Calculated properties

With r²SCAN+U, we obtain for CuCrTeO6 (#102) a maximum local magnetic moment of 2.25 μB, a saturation magnetic polarisation Js of 0.13 T, a modulus of the electron spin polarization P(EF) of 100 % and an energy gain of the FM state over the most stable alternative spin configuration of -72 meV per magnetic atom.
Calculations on Ti3GaAl2 (#123) (double counting: fixed, bands: pbesol, kelvin: 600) with PBEsol+DMFT at 600 K with a fixed double counting, paramagnetic yield a band gap of the paramagnetic state from DMFT of 0.0 eV, an effective mass enhancement from dynamical mean-field theory of 1.33, a linear specific-heat coefficient γ (DMFT, per f.u.) of 15.4 mJ/(mol K²), a DMFT persistent local moment of 0.33 μB and an instantaneous local moment (DFT+DMFT) of 1.664 μB.